Computed values

With r2SCAN molecular dynamics, we obtain for one impact of a neutral 50 eV Ar atom on bare (111) face of Cu (incidence: normal, impact parameters: 1.39 Å and 1.43 Å (two first-layer Cu atoms), slab temperature: 0 K, depth origin: topmost host atom, positive downward) (remark: one trajectory, not a mean) an E_kin,slab(t = 204.4 fs) of 9.90 eV and an E_kin,slab(t = 665.7 fs) of 5.62 eV.